Simulation summary

Compound & Case & Method & Remark & Result \\
\hline
HN(CH$_{3}$)$_{2}$(a) → N(CH$_{3}$)$_{2}$(a) + H(a) on the Si-terminated (111) face of CoSi$_{2}$ & - & harmonic transition-state theory on rev-vdW-DF2 & this method missed its lab check on barriers & base-10 logarithm of the forward reaction rate constant in s⁻¹ at 200 °C 6.1; base-10 logarithm of the forward reaction rate constant in s⁻¹ at 300 °C 7.4; base-10 logarithm of the forward reaction rate constant in s⁻¹ at 400 °C 8.4; base-10 logarithm of the per-site reverse rate constant in s⁻¹ at 300 °C and unit coverages 6.7; log10 γ at 300 °C, γ = reaction probability per gas-surface collision -0.1 \\
amorphous InGaZnO4 of low density (5.24 g/cm³) & Ga atom (bonded to 4 O; 3.42 Å from the defect) at interstitial H (charge -1; as a hydroxyl; nearest metals Ga at 2.5 Å, Ga at 2.7 Å, In at 2.7 Å, Ga at 3.3 Å and Zn at 3.3 Å) & LAK on r2SCAN geometries & such values missed their lab check; a learned potential made the glass; metals trap two of the electrons, and in HSE06 such forms are almost never as stable as charge +1; includes a lasting rearrangement of the glass & nuclear quadrupole coupling constant C_Q of ⁷¹Ga 14.9 MHz \\
amorphous In$_{2}$O$_{3}$ & In atom (bonded to 6 O; 2.51 Å from the defect) at interstitial H (charge -1; as a hydroxyl; nearest metals In at 2.4 Å, In at 2.5 Å, In at 2.6 Å, In at 2.8 Å and In at 3.1 Å) & LAK on r2SCAN geometries & such values missed their lab check, which had only other elements; a learned potential made the glass; the structure isn't a minimum in HSE06; metals trap two of the electrons, and in HSE06 such forms are almost never as stable as charge +1; includes a lasting rearrangement of the glass & C_Q (e²qQ/h) of ¹¹⁵In 197 MHz \\
pristine Co(0001) & reaction AlMe2(OiPr) → AlMe(OiPr)* + Me* (AlMe2(OiPr) = isopropoxodimethylaluminium), 0.84 nm² cell, gas at 10 Pa & transition-state theory on optB88-vdW//r2SCAN+rVV10 & r2SCAN+rVV10 missed its lab check on sticking probabilities; no saddle was found; the product can fall back, so it assumes a further step that takes 1 s & log10(r$_{net}$ / s⁻¹) per site at 150 °C, competing reactions neglected 4.4; log10(r$_{net}$ / s⁻¹) per site at 250 °C, competing reactions neglected 3.1; log10(r$_{net}$ / s⁻¹) per site at 350 °C, competing reactions neglected 0.2; log10(r$_{net}$ / s⁻¹) per site at 450 °C, competing reactions neglected -1.9 \\
gaseous SbHEt & name: ethylhydridoantimony & ωB97M-V//ωB97X-D3(BJ) & not checked against measurements & adiabatic ionization potential 7.70 eV \\
gas-phase dissociation Mg(iPr)Cl → Mg(iPr) + Cl & - & ωB97M-V//ωB97X-D3(BJ) & not checked against measurements & dissociation energy at 0 K 4.88 eV \\
a-SiOC (9 at.% C, H-free, Si$_{42}$C$_{10}$O$_{64}$ supercell) & reaction Si-O + H2 → Si-H + H-O of one molecule with one Si-O bond, at one 1.61 Å bond picked as typical, with the attacked Si bonded to 4 O, and the leaving O to 2 Si at an angle of 121° to the bond, in the product & r2SCAN+rVV10 & the glass is a bond-switching model; the attacked bond doesn't fully break & partial charge of the attacked silicon from Bader analysis 3.14 e; net Bader charge on the departing O -1.51 e; Bader charge of the molecule-derived attacking H -0.65 e; partial charge (Bader) on the transferred H 0.68 e \\
single gas-phase pair of neutral F and Sb atoms & lowest electronic state found, head-on collision, by centre-of-mass energy & scalar-relativistic PBE0 & not checked against measurements & distance of closest approach at 1000 eV 0.4853 Å; distance of closest approach at 3000 eV 0.3171 Å \\